DFT results

1. (100) tetragonal InSc2YN4 surface (No. 139), 11.6 Å film: RPBE ionisation energy 3.35 eV
2. Fe2SeTe (Pmmn), (100) surface, 7.8 Å film: DFT (LDA) work function φ 4.72 eV
3. hexagonal AlInO3 (No. 194), nitrogen incorporated on the oxygen sublattice (4-fold site), 1 in 18: DFT-PBEsol net spin magnetic moment per cell 1 Bohr magnetons, largest local magnetic moment (spin contribution) 0.384 Bohr magnetons
4. trigonal GeSi5 (No. 156): PW91 (remark: doubtful: it includes the strain energy of another functional's geometry) ΔHf 0.01 eV atom⁻¹
5. orthorhombic GaSBr (No. 59), two-dimensional crystal, 1 layer: HSE06@PBE electron affinity (EA) 4.69 eV
6. trigonal SnZrS3Se (No. 156), neutral vacancy on the selenium sublattice, 24-atom cell: PBE+D3(BJ) mean outward relaxation of the nearest neighbours around the defect 0.052 Å, maximum change in position of a host atom 0.056 Å
7. ZrTi5N6 (C2/m): PET-MAD-S 1.6 (machine-learned potential) lowest Γ-point phonon frequency excluding acoustic modes (imaginary reported as negative) 161.5 1/cm
8. (10-10) C14 Laves phase Au2K surface, 5.0 Å film: PW91 (remark: doubtful) DOS within ~0.2 eV of EF 0.423 states/eV per atom
9. (11-20) hexagonal PbCoMn surface (No. 194), 6.7 Å film: PET-OMat-S (machine-learned potential) surface energy per unit area 0.84 J m-2
10. (010) beta-ZrSi surface (No. 63), 9.9 Å film: DFT-PBE DOS within ~0.2 eV of EF 0.906 states/eV per atom
11. (100) tetragonal ordered Ba0.5Sr0.5Si2 surface (No. 119), 6.7 Å film: WC work function φ 2.80 eV
12. ZrTiNb (P-6m2): DFT-r2SCAN DOS within ~0.4 eV of EF 1.286 states/eV per atom, E_mix (ref. ZrTi2 and ZrNb2, both P-6m2) 32.66 meV/atom
13. rhombohedral ordered AlAs0.5Sb0.5 (No. 160), neutral interstitial hydrogen, 28-atom cell, from the pure elements: MACE-MPA-0 (machine-learned potential) formation energy E_f 0.79 eV
14. 9R-ZnS (R3m), (11-20) surface, 7.5 Å film: DFT (LDA) calculated min. direct gap 2.629 eV [lab value: bulk ZnS (sphalerite, F-43m): band gap 3.6 eV (at Γ)]
15. tetragonal PbLi4Se2I2 (No. 123): PET-OMat-S (machine-learned potential) ΔHf -1.03 eV atom⁻¹
16. orthorhombic Pt2Pd2Ni2Si3 (No. 38): SevenNet-l3i5 (machine-learned potential) (remark: doubtful: it relaxed to a cell whose proportions differ from the given one's by over 8%) volume per atom 13.9 Å^3/atom